{"compound": "Li2PbGeS4", "space_group": "P-421m", "method": "DFT (PBEsol)", "formation enthalpy [eV/atom]": -0.59}
{"compound": "Ba2SrTi3O9", "space_group": "Pm", "method": "DFT (PBEsol)", "remark": "doubtful", "hole eff. mass (directional harmonic avg.) [m₀]": 1.243}
{"compound": "Ni-Sn-Bi compound Ni2SnBi", "space_group": "P-6m2, #187", "system": "at p = 16 GPa", "method": "r2SCAN meta-GGA", "mean atomic volume [Å³/atom]": 16.2}
{"compound": "In2GaNAs2", "space_group": "Imm2, #44", "method": "SCAN", "remark": "doubtful: it includes the strain energy of another functional's geometry", "formation enthalpy [eV/atom]": -0.11}
{"compound": "copper gallium titanium oxide CuGaTi2O6", "space_group": "P4/mmm, #123", "method": "MACE-MPA-0 (machine-learned potential)", "lowest ω_opt(Γ) (< 0 if imaginary) [1/cm]": -218.8}
{"compound": "zirconium titanium silicide ZrTiSi2", "space_group": "Pmmm, #47", "system": "at p = 12 GPa", "method": "r2SCAN meta-GGA", "lattice parameter along the a axis [Å]": 3.723, "lattice parameter b [Å]": 3.827, "c-axis lattice parameter [Å]": 4.191, "theoretical density [g/cc]": 5.431, "mean NN distance [Å]": 2.669, "minimum first-shell distance around Ti [Å]": 2.669}
{"compound": "indium(III) phosphate", "space_group": "Pnma, #62", "system": "+2.4% uniaxial deformation along [010], cell otherwise fixed", "method": "r2SCAN meta-GGA", "calculated lowest direct bandgap [eV]": 3.621}
{"compound": "boron nitride", "space_group": "Fm-3m, #225", "method": "PET-OMAD-S (machine-learned potential)", "remark": "doubtful: it includes the strain energy of another functional's geometry", "formation enthalpy [eV/atom]": 0.30, "experimental value": "BN (hexagonal, P63/mmc): formation enthalpy = -252.5 kJ/mol (298 K)"}